Computed values

With r2SCAN+rVV10, we obtain for BaPtTe [P6_3/mmc, no. 194] a ΔE_f of -1.29 eV per atom.
With r²SCAN, we obtain for BaRh2SnSb [P4/nmm, no. 129] a ΔE_f of -0.72 eV per atom.
With r2SCAN+rVV10, we obtain for Ba2IrGaN [P4/mmm] a ΔE_f of -0.53 eV per atom.
Calculations on CeZrTaN3 [P2_1/m, no. 11] with r²SCAN yield a ΔE_f of -1.70 eV per atom.
Calculations on Ba4In3Al [Pmm2] with r²SCAN yield a ΔE_f of -0.46 eV per atom.
With r2SCAN+rVV10, we obtain for Rb2Tl3I5 [C2/m] a ΔE_f of -1.07 eV per atom.
With r2SCAN+U, we obtain for U2Am3O10 [C2/m, no. 12] a ΔE_f of -3.50 eV per atom.
With r²SCAN, we obtain for Ba2RhTaO6 [P63/mmc] a ΔE_f of -2.75 eV per atom.
Calculations on Rh2MnIn [Fm-3m, no. 225] with r²SCAN yield a ΔE_f of -0.53 eV per atom.
Calculations on Cs2Rb2KSb2As2 [C2/m, no. 12] with r2SCAN+rVV10 yield a ΔE_f of -0.59 eV per atom.
Calculations on HfTi3Mn2 [P4/mmm, no. 123] with r²SCAN yield a ΔE_f of -0.02 eV per atom.
Calculations on Ti6C3ON2 [C2/m] with r²SCAN yield a ΔE_f of -1.66 eV per atom.
Calculations on CaY3 [P4/mmm, no. 123] with r²SCAN yield a ΔE_f of 0.11 eV per atom.
With r2SCAN+rVV10, we obtain for Na4Y3NpTe8 [R-3m] a ΔE_f of -1.52 eV per atom.
Calculations on MnCu4Au3 [Pmma, no. 51] with r²SCAN yield a ΔE_f of -0.07 eV per atom.
With r2SCAN+rVV10, we obtain for C16H10Br2F4N2 [P-1, no. 2] a ΔE_f of -0.23 eV per atom.
With r²SCAN, we obtain for TaV2Pd8 [C2/m, no. 12] a ΔE_f of -0.33 eV per atom.
With r²SCAN, we obtain for PrCdGa [P-62m] a ΔE_f of -0.60 eV per atom.
Calculations on HfCoB4 [Pbam] with r²SCAN yield a ΔE_f of -0.61 eV per atom.
Calculations on Ba3Sr5Cu4Co4O24 [Cm, no. 8] with r2SCAN+U yield a ΔE_f of -1.71 eV per atom.
Calculations on ZnTa4Te4Se4 [F-43m, no. 216] with r2SCAN+rVV10 yield a ΔE_f of -0.70 eV per atom.
With r2SCAN+rVV10, we obtain for C4H14N3O12S2Tb [P-1, no. 2] a ΔE_f of -0.68 eV per atom.
Calculations on C11H11F3N2O3S [P-1, no. 2] with r2SCAN+rVV10 yield a ΔE_f of -0.43 eV per atom.
Calculations on Sr4AgGa3 [Pmm2, no. 25] with r²SCAN yield a ΔE_f of -0.40 eV per atom.